Simulation summary

DD-PBE0 on HSE06 geometries predicts that a nearest-neighbor Ge_{Si}–F_{O} pair in low quartz (SiO2) (charge 0, spin 1/2, about C1 symmetry, nucleus: Si with 4 O at 1.60 to 1.61 Å, 3.17 Å from the atom with the most spin) (remark: the isotropic part lacks core polarization) has an isotropic ²⁹Si hyperfine coupling a of -5.04 MHz and an axial ²⁹Si hyperfine coupling b (A∥ = a + 2b) of -1.25 MHz.
r²SCAN+rVV10//rev-vdW-DF2 gives the dissociation of adsorbed SiF4 into adsorbed SiF3 and adsorbed F on the Si-terminated (021) surface of C49-TiSi2 (indexed with a < c < b) (remark: the same calculation in rev-vdW-DF2 missed its lab check; DFT didn't follow the whole path) an activation barrier from the adsorbed reactant of 0.47 eV and an energy of the transition state relative to the gas-phase reactant of 0.25 eV.
r2SCAN predicts that a Ga atom (neighbours O at 1.82, 1.85 and 1.88 Å; H at 1.62 Å; nearest metal Zn at 2.96 Å; 1.62 Å from the defect) at an O vacancy holding two H (charge +2; as one H on metal and a hydroxyl; the missing O was bonded to 2 In, 1 Ga and 1 Zn; nearest metals Zn at 2.0 Å, Ga at 2.1 Å, In at 2.6 Å, In at 2.7 Å and Ga at 3.3 Å) in amorphous InGaZnO4 with a low mass density of 4.75 g cm⁻³ (remark: not checked against measurements; a learned potential made the glass; without the cell's charged background, about 0.2 eV higher per unit of positive charge; with the core hole its sign may differ) has an initial-state Ga 1s binding-energy shift (relative to its element's mean in the defect-free film) of 0.45 eV and an initial-state Ga 1s binding-energy shift (relative to the same atom without the defect) of 0.39 eV.
r²SCAN-D4/SMD//B3LYP-D4 with no outer waters gives [Ru(H2O)6]3+ + Br- = [RuBr(H2O)5]2+ + H2O (aqueous) (remark: the same calculation in ωB97M-V/SMD missed its lab check; the method's mean absolute error on like measurements is 8.8 log units) a log10 of the binding constant at 25 °C of 13.9.
r²SCAN+rVV10 gives rutile TiO2 with 1 Ge for Ti in 8 formula units ((110) film at +2% biaxial strain, space group C2/m) (remark: not checked against measurements; for one orientation of the dopants) a strain energy relative to the stress-free cell of 37.7 meV per formula unit and a mean in-plane stress (positive if tensile) of 8.8 GPa.
transition-state theory on ωB97M-V//r²SCAN+rVV10 gives the etch step CH3Cl(g) → CH3 (on 1 O) + Cl (on 1 Ti) (CH3Cl breaking its C-Cl bond) on tetragonal SrTiO3(001) exposing a bare TiO2 surface plane (surface unit cell of 1.21 nm²) (remark: not checked against measurements) a log10 of the rate of crossing the barrier in s⁻¹ (from the gas at 1 Torr, per free site, 25 °C) of -14.4, a log10 of the rate of crossing the barrier in s⁻¹ (from the gas at 1 Torr, per free site, 250 °C) of -7.7, a log10 of the rate of crossing the barrier in s⁻¹ (from the gas at 1 Torr, per free site, 600 °C) of -3.9, a log10 of the rate constant of crossing the barrier in s⁻¹ (from the adsorbed state, 25 °C) of -14.1, a log10 of the rate constant of crossing the barrier in s⁻¹ (from the adsorbed state, 250 °C) of -3.0 and a log10 of the rate constant of crossing the barrier in s⁻¹ (from the adsorbed state, 600 °C) of 2.9.
HSE06 predicts that H_{i} in hexagonal La2O3 (charge 0, spin 1/2, about D3d symmetry, nucleus: La with 7 O at 2.35 to 2.75 Å, 4.81 Å from the atom with the most spin, mean of 6 alike) (remark: this charge is never the stable one) has a net spin on the atom (in its Voronoi cell) of 0.003 electrons, a net p spin on the atom (in its PAW sphere) of 0.001 electrons, a net d spin on the atom (in its PAW sphere) of 0.001 electrons and a net f spin on the atom (in its PAW sphere) of 0.001 electrons.
r²SCAN on r²SCAN+rVV10 geometries predicts that intact adsorbed AlCl3 on F-terminated amorphous Al2O3 (7.2 F nm⁻²) (areal coverage of 0.90 per square nanometer) (remark: one small patch, and a learned potential made the glass; the surface is metastable, as it has a lower form; a bond of the surface opens) has a shift of the vacuum level by the adsorbate (relative to the adsorbate-free surface) of 0.54 eV.